Computed values

With SevenNet-l3i5 (machine-learned potential), we obtain for neutral V_As (site 3 of 3) in AlAs2B [I212121, No. 24] (32-atom host supercell, chemical potentials taken from the elemental phases) a defect formation enthalpy ΔHf of 2.64 eV.
With GGA-PBEsol, we obtain for InHClF [Pmmm] an atomic volume of 20.1 A^3/atom.
Calculations on neutral V_N (next to 6 Mo) in TiMo3N4 (titanium molybdenum nitride) [P63/mmc, No. 194] (32-atom host supercell, chemical potentials taken from the elemental phases) with PET-OMat-S (machine-learned potential) yield a defect formation enthalpy ΔHf of 1.86 eV.
Calculations on neutral Se_S (site 2 of 2) in selenium monosulfide (SeS) [C2, No. 5] (24 atoms per supercell) with GGA-PBEsol yield a mean outward relaxation of the nearest neighbours around the defect of 0.043 angstrom and a maximum host-atom displacement of 0.058 angstrom.
Calculations on AlAs2Ga2Sb(010) surface [Imm2, No. 44] (10.3 Å thick) with LAK (remark: doubtful: it includes the strain energy of another functional's geometry) yield a surface energy σ of 0.66 J/m2.
Calculations on InAlPAs [Pmm2] with GGA-PBEsol yield an incompressibility of 70 GPa.
Calculations on C3Hf4N [Pm-3m, No. 221] with PET-MAD-S 1.6 (machine-learned potential) yield a modulus of rigidity (Hill average) of 177.1 GPa, an aggregate Young's modulus Y (VRH) of 419.7 GPa, a mixing enthalpy with respect to Fm-3m HfN and Fm-3m HfC of -60.27 meV/atom, a Poisson's ratio (Hill) of 0.185, a longitudinal wave speed cL in a polycrystal of 5.952 km/s and an isotropic aggregate VS of 3.700 km/s.
With GGA-PBE, we obtain for a (11-20)-oriented surface of ScGaAlN3 (scandium gallium aluminum nitride) [P3m1, No. 156] (9.7 Å thick) an E_vac − E_VBM of 4.54 eV.